First-principles data

When zinc blende InP ((110) biaxial strain, ε = +1%) is calculated with PBEsol, the calculated energy band gap is 0.4 eV. Experiment gives unstrained InP (zincblende, F-43m) a band gap of 1.34 eV (298 K, direct).
We ran PET-MAD-S 1.6 (machine-learned potential) on Zn2Si (Fm-3m, #225) ((001) biaxial strain, ε = +2%) and found that its lowest zone-center optical phonon frequency (negative if imaginary) is 119.8 cm⁻¹.
We ran HSE06 on ordered Ga0.4Al0.6As (Cm, #8) ([100] axis strained uniaxially by -1.6%) and found that its lowest zone-center optical phonon frequency (negative if imaginary) is 75.45 cm⁻¹.
When Rh2Ti (P6_3/mmc, #194) is calculated with N12, the mean density of states in a window of roughly ±0.2 eV centred on EF is 0.610 states/eV per atom.
When ZrSn2F8 (C2/m, #12) is calculated with vdW-DF3-opt1, the V/N is 17 Å³/atom.
When Zr4MgSn (I422) is calculated with mBEEF (remark: doubtful: it includes the strain energy of another functional's geometry), the formation energy is -0.2 eV per atom.
We ran r²SCAN on Mg4Na2Cs2SbAs3 (I4mm, #107) and found that its lowest zone-center optical phonon frequency (negative if imaginary) is 50.36 cm⁻¹, its mean electronic dielectric constant ε∞ is 6.230 and its mean long-wavelength refractive index is 2.496.
When Ga4HgAs4S (R3m, #160) is calculated with MACE-MPA-0 (machine-learned potential), the second-order elastic constant C44 is 23.89 GPa, the isotropic Poisson ratio (VRH) is 0.303, the polycrystalline longitudinal sound velocity is 4.149 km/s, the transverse acoustic velocity vT in polycrystalline form is 2.206 km/s and the Debye characteristic temperature from elastic data is 253.1 K.
We ran r2SCAN+D4 on Cd4K2RbCsAs4 (C2/m, #12) ([001] axis strained uniaxially by +2.4%) (remark: doubtful: the gap is so narrow that the bands may be crossed or inverted) and found that its calculated energy band gap is 0.0 eV.
When In2GeTe (I-42d, #122) ((001) biaxial strain, ε = -0.8%) is calculated with PET-MAD-S 1.6 (machine-learned potential) (remark: without LO-TO splitting), the highest phonon wavenumber at q = 0 (without LO–TO splitting) is 244 cm⁻¹.
When AuIn4SbAs4 (Imm2, #44) is calculated with PBEsol, the formation energy is -0.1 eV per atom.
When SnGaZn2Zr2 (P-6m2, #187) is calculated with PBEsol, the compression modulus is 116 GPa.
We ran HSE06 on AgYTe2 (P3m1, #156) and found that its calculated energy band gap is 1.8 eV.
We ran PET-OMat-S (machine-learned potential) on Pb3CdSe4 (Pm-3m, #221) (remark: doubtful: the cell and its end members may not have kept one structure) and found that its enthalpy of mixing ΔH_mix from the Fm-3m end members PbSe and CdSe is 35.05 meV atom⁻¹.
When NdNaSe2 (R-3m, #166) is calculated with r²SCAN, the magnetic moment is 0.8 Bohr magnetons per atom.
When In2BaTeSe3 (C2, #5) is calculated with MACE-MPA-0 (machine-learned potential), the maximum zone-centre vibrational frequency of the computational cell is 215.8 cm⁻¹ and the enthalpy of mixing ΔH_mix from the I422 end members BaIn2Te4 and BaIn2Se4 is 13.48 meV atom⁻¹.
When CuLaCa (Cmcm, #63) (in the unit cell of CaLaNi) is calculated with PBEsol, the lowest zone-center optical phonon frequency (negative if imaginary) is 49.63 cm⁻¹.
We ran MS2 on PbSrBa2Se4 (P2/m, #10) and found that its calculated lowest direct bandgap is 2.443 eV.
We ran PBEsol on Zn2CdMgSe4 (I-42m, #121) and found that its Debye characteristic temperature from elastic data is 233.8 K.
When NaCuS (P63/mmc) is calculated with PBEsol, the hole conductivity effective mass (directional harmonic mean) is 0.170 m_0, the Voigt–Reuss–Hill shear modulus is 27.82 GPa, the VRH-averaged elastic modulus E is 70.90 GPa, the second-order elastic constant C11 is 151.3 GPa and the second-order elastic constant C12 is 70.37 GPa.
When RuTi2Ta (P4/mmm, #123) is calculated with PET-OMat-S (machine-learned potential), the V/N is 16 Å³/atom.
When zinc blende BeS ((111) biaxial strain, ε = -2%) is calculated with PBEsol, the calculated lowest direct bandgap is 5.125 eV.
When ordered InP0.5Sb0.5 (Cm, #8) is calculated with PET-OMAD-S (machine-learned potential), the V/N is 30 Å³/atom.
When BaSrW2O8 (I-4) is calculated with optPBE-vdW, the hole conductivity effective mass (directional harmonic mean) is 2.888 m_0, the Voigt–Reuss–Hill shear modulus is 28.58 GPa, the VRH-averaged elastic modulus E is 74.48 GPa, the maximum zone-centre vibrational frequency of the computational cell is 896.6 cm⁻¹, the enthalpy of mixing ΔH_mix from the I41/a end members BaWO4 and SrWO4 is 8.376 meV atom⁻¹ and the isotropic Poisson ratio (VRH) is 0.303.
When Na2HgSiS2Se2 (Fmm2) is calculated with LDA (remark: doubtful), the hole conductivity effective mass (directional harmonic mean) is 0.916 m_0.
We ran rVV10 on GeS2 (Ibam, #72) and found that its calculated energy band gap is 1.5 eV. When GeS2 (amorphous) is measured, the optical gap is 3.07 eV (298 K, Tauc gap).
When AuGaO3 (Cmmm, #65) is calculated with LDA, the calculated energy band gap is 1.1 eV.
We ran SG4 on Sn2Sr (P-3m1, #164) and found that its ρλ along the c-axis is 111.9 10⁻¹⁶ Ω m².
When Ga2PSb (P3m1) (+1% uniaxial strain along [1-100]) is calculated with r²SCAN, the V/N is 25 Å³/atom.
When GaB2P2Sb (P3m1) is calculated with SevenNet-l3i5 (machine-learned potential), the second-order elastic constant C44 is 54.45 GPa, the isotropic Poisson ratio (VRH) is 0.242, the HV (empirical estimate) is 8.302 GPa, the polycrystalline longitudinal sound velocity is 5.902 km/s, the transverse acoustic velocity vT in polycrystalline form is 3.442 km/s and the Debye characteristic temperature from elastic data is 447.4 K.
When Zr2TiSSe5 (Cm) (at 2 GPa) is calculated with r2SCAN+D3(BJ) (remark: without LO-TO splitting), the highest phonon wavenumber at q = 0 (without LO–TO splitting) is 325 cm⁻¹.
When Hg3Cd4S6Se (R3m, #160) (4 GPa) is calculated with r²SCAN, the lattice parameter a is 4.115 angstrom, the c is 70.50 angstrom, the density is 6.373 g/cc, the mean nearest-neighbor separation is 2.510 angstrom, the shortest center-to-vertex distance in the Cd coordination polyhedron is 2.498 angstrom and the distance from Cd to its farthest first-shell neighbor is 2.505 angstrom.